Calculated properties

At the optB88-vdW//rev-vdW-DF2 level, the reaction Al(EtCp)Cl* → Al(EtCp)* + Cl* on Al/Ir-terminated IrAl(110) (remark: the same calculation in rev-vdW-DF2 missed its lab check) shows an Ea from the adsorbed reactant of 1.19 eV.

At the DFT (r2SCAN) level, an O atom (bonded to 1 In and 2 Ga; 2.45 Å from the defect) at interstitial H (charge -1; as H on metal; nearest metals Ga at 1.6 Å, In at 2.2 Å, Ga at 3.0 Å, Zn at 3.0 Å and Ga at 3.3 Å) in amorphous In-Ga-Zn-O (In:Ga:Zn = 2:3:1) (remark: not checked against measurements; a learned potential made the glass; usually not the lowest form at this charge; includes a lasting rearrangement of the glass; without the cell's charged background, about 0.2 eV higher per unit of positive charge; with the core hole its sign may differ) shows an initial-state O 1s core-level binding energy shift relative to the O average in the defect-free film of 0.20 eV and an O 1s binding energy shift in the initial-state approximation, relative to the same atom without the defect of 0.03 eV.

According to r²SCAN-D4//ωB97X-D3(BJ), the reaction IF4(g) → IF3(g) + F(g) (remark: not checked against measurements) has a bond dissociation energy at 0 K of 2.25 eV.

At the ωB97M-V//ωB97X-D3(BJ) level, gaseous MoCl3(NEt2)⁻ (quartet, anion of: trichloro(diethylamido)molybdenum) shows a change in electronic energy from quartet to doublet of 0.42 eV.

At the r²SCAN on HSE06 geometries level, Mg_In–V_In in bixbyite In2O3 (Ia-3, cubic) (charge -1, spin 1/2, on the In site with 6 O at a mean 2.18 Å and the In site with 6 O at a mean 2.19 Å, about C1 symmetry, nucleus: In with 6 O at 2.14 to 2.42 Å, 3.28 Å from the atom with the most spin) (remark: the isotropic part lacks core polarization) shows a ¹¹⁵In isotropic hyperfine constant of -37.9 MHz and an anisotropic ¹¹⁵In hyperfine interaction constant b (A∥ = a + 2b) of 0.64 MHz.

At the ωB97X-D3(BJ) level, gaseous SiCl⁻ (triplet, anion of: chlorosilylidyne radical) shows a Hirshfeld charge of the silicon atom of -0.61 e, a Hirshfeld charge of the chlorine atom of -0.39 e, a Hirshfeld spin density on Si of 1.84 and a Hirshfeld spin density on Cl of 0.16.

According to r²SCAN molecular dynamics, the recoil ejection of Ge from the surface of adsorbate-free buckled-dimer Ge(100)-p(2×2) surface (kick along the outward normal to the Ge atom, which has 4 Ge-Ge bonds to the surface and lies 1.62 Å below the highest atom, 1.28 nm² cell at 0 K, one trajectory after a recoil of 9.06 eV) has a potential energy gain after 102.8 fs of 5.49 eV, a potential energy gain after 125.41 fs of 6.22 eV, a potential energy gain after 152.13 fs of 6.81 eV, a potential energy gain after 189.4 fs of 7.30 eV and a potential energy gain after 237.26 fs of 7.54 eV.

At the r²SCAN-D4//ωB97X-D3(BJ) level, the gas-phase dissociation Sn(OH)(dmap) → Sn(dmap) + OH (dmap: 1-dimethylamino-2-propoxo) (remark: not checked against measurements) shows a bond dissociation energy at 0 K of 4.06 eV.

According to ωB97M-V//ωB97X-D3(BJ), the gas-phase dissociation Si(vinyl)F2 → SiF2 + C2H3 (remark: not checked against measurements) has a bond dissociation energy at 0 K of 1.92 eV.

At the transition-state theory on rev-vdW-DF2//r²SCAN+rVV10 level, (dimethylamino)trimethylsilane adsorbed on α-cristobalite SiO2(101) slab terminated by single silanols at a coverage of 4.9 nm⁻² (simulation cell cross-section 1.63 nm²) (remark: not checked against measurements) shows an Arrhenius activation energy of molecular desorption at 250 °C of 0.88 eV, a log10(k_des/s⁻¹) for molecular desorption at 150 °C of 7.6, a log10(k_des/s⁻¹) for molecular desorption at 250 °C of 9.6, a log10(k_des/s⁻¹) for molecular desorption at 350 °C of 10.9 and a log10(k_des/s⁻¹) for molecular desorption at 450 °C of 11.9.

According to r²SCAN + T-matrix and Boltzmann transport, a vacancy on the As sublattice of zinc-blende AlAs (q = +3, n_def = 1 × 10²⁰ cm⁻³, no scattering by free carriers) (remark: this method missed its lab check on dopants that give free carriers; the defect's scattering is probably a little low; a lower structure may have been missed; this charge state may not be the stable one) has a lattice contribution to thermal conductivity at 300 K including boundary scattering with Lb = 20 nm of 5.20 W/m-K, a lattice contribution to thermal conductivity at 300 K including boundary scattering with Lb = 100 nm of 8.85 W/m-K and a lattice contribution to thermal conductivity at 300 K including boundary scattering with Lb = 1000 nm of 13.8 W/m-K.

At the PBEsol + a Boltzmann size-effect model level, Al (Fm-3m, cubic) (monocrystalline, zero surface specularity, mean over crystallographic orientations) (remark: not checked against measurements) shows an electrical resistivity at T = 295 K for a square cross-section interconnect line with 5 nm width of 12.1 uOhm cm, an electrical resistivity at T = 295 K for a square cross-section interconnect line with 10 nm width of 7.23 uOhm cm, an electrical resistivity at T = 295 K for a square cross-section interconnect line with 20 nm width of 4.75 uOhm cm and an electrical resistivity at T = 295 K for a square cross-section interconnect line with 50 nm width of 3.25 uOhm cm.